Computed values

Crystal	Space group	Functional	Result	experiment
TaTe4	P4/mcc	r²SCAN+rVV10	ρ 7.80 g cm⁻³; energy relative to competing phases 17 meV/atom; cohesive energy per atom 3.95 eV/atom; DOS at E_F 0.28 per eV per atom	-
ZrVO3(PO4)	C2/m	DFT (r2SCAN)	ρ 2.62 g cm⁻³; energy relative to competing phases 3 meV/atom; cohesive energy per atom 6.24 eV/atom	-
CaZnSi	I41md	DFT (r2SCAN)	ρ 3.50 g cm⁻³; energy relative to competing phases 68 meV/atom; cohesive energy per atom 3.20 eV/atom; DOS at E_F 0.37 per eV per atom	-
K3Si3B2O10Cl	I-4	DFT (r2SCAN)	ρ 2.68 g cm⁻³; energy relative to competing phases 25 meV/atom; cohesive energy per atom 5.81 eV/atom	-
Bi2PoSe2	R-3m	r²SCAN+D4	ρ 8.15 g cm⁻³; energy relative to competing phases 78 meV/atom	-
V2WOs	Fm-3m	DFT (r2SCAN)	ρ 14.19 g cm⁻³; energy relative to competing phases -15 meV/atom; cohesive energy per atom 6.66 eV/atom; DOS at E_F 0.46 per eV per atom	-
ordered Cs0.5Li0.5N3	P21/c	r²SCAN+rVV10	ρ 2.63 g cm⁻³; energy relative to competing phases 31 meV/atom; cohesive energy per atom 4.12 eV/atom	-
LiN3	C2/m	DFT (r2SCAN)	ρ 1.90 g cm⁻³; energy relative to competing phases 52 meV/atom; cohesive energy per atom 4.15 eV/atom	density = 1.83 g/cm³ (monoclinic)